compound  space group  system  method  remark  result
MgCd3Te4  Amm2  (010) surface, ending in Cd2Te2 over MgCdTe2, from the bulk band edges  HSE06  -  valence band maximum below the vacuum level 5.92 eV
α-molybdenum disilicide(001) slab  I4/mmm  terminated by Si over Mo  r²SCAN  -  mean in-plane tensile surface stress 0.0 N/m
double perovskite Ca2CrSbO6(010) slab  -  terminated by 2 O over Ca, from the bulk band edges  r2SCAN+U  -  CBM depth below vacuum 3.68 eV
farringtonite (magnesium phosphate)  -  (011) surface, terminated by O over Mg, O, P and O  r²SCAN  -  out-of-plane displacement of outer oxygen atoms (positive away from the slab centre) -0.11 Å
cadmium selenide (CdSe)  P6_3mc  N replacing Se (N_Se), 2b site (1/3, 2/3, 0.44), under the growth conditions most favorable for the defect  r2SCAN+rVV10 with HSE06 band edges  -  defect formation energy with EF halfway between the VBM and CBM 2.97 eV
IGZO (InGaZnO4)  P2/m  Mg-N pair (Mg_Zn–N_O), chemically ordered alloy  HSE06  Mg_Zn–N_O(+4) has rearranged away from the named sites; Mg_Zn–N_O(+4) may not be converged  magnetic moment (q = +4) 1 μ_B
Co12P7  P-6  (0001) surface, ending in Co6P4 over Co6P3 and, on the other side, ending in Co6P3 over Co6P4  r²SCAN  -  mean surface excess energy per unit area 2.14 J/m^2; tensile surface stress averaged over both faces and all in-plane directions 0.9 N/m
melilite-type Na2ZnV2O7(001) slab  -  terminated by 2 Na over 2 O, from the bulk band edges  HSE06  -  CBM depth below vacuum 1.65 eV
h-boron nitride  P6_3/mmc  B-C pair (B_N–C_N)  PBE0  B_N–C_N(-3) may not be converged  (2-/3-) CTL above the VBM 5.66 eV
orthorhombic barium orthosilicate  -  Si vacancy (V_Si)  r2SCAN with HSE06 band edges  further charges may be stable  unpaired-electron count n_unp at a net charge of -4 0.00
K3Zn2F7  I4/mmm  K vacancy, site 4e at 0 0 0.18  r2SCAN with HSE06 band edges  further charges may be stable  unpaired-electron count n_unp at a net charge of 0 1; unpaired-electron count n_unp at a net charge of -1 0.00
Cr1 Nb4 Si3(101) slab  I4/mcm  terminated by Nb over Si  r²SCAN  -  surface formation energy 2.33 J/m^2
Ca1 Ga1 Mg2(010) slab  Cmcm  terminated by Ca over 2 Mg  r²SCAN  -  mean in-plane tensile surface stress -0.1 N/m
Ca4 Nb2 O9  P2_1/c  Cl replacing O (Cl_O), 4e Wyckoff site, (x, y, z) = (0.17, 0.17, 0.55)  r2SCAN with HSE06 band edges  further charges may be stable  unpaired-electron count n_unp at a net charge of +1 0.00; unpaired-electron count n_unp at a net charge of 0 1
ordered Hf0.5Zr0.5O2  Pc  Al-Ti pair (Al_Hf–Ti_Hf), chemically ordered alloy  HSE06  Al_Hf–Ti_Hf(+1) can rearrange into a lower defect; Al_Hf–Ti_Hf can rearrange into a lower defect; the host may rearrange around Al_Hf–Ti_Hf(+1)  Eb (energy released on pairing) for Al_Hf⁰ + Ti_Hf⁺ -> (Al_Hf–Ti_Hf)⁺ 0.31 eV
ZnTi(BO3)2  P21/c  Si on B's site  r2SCAN with HSE06 band edges  further charges may be stable  unpaired-electron count n_unp at a net charge of +1 0.00; unpaired-electron count n_unp at a net charge of 0 1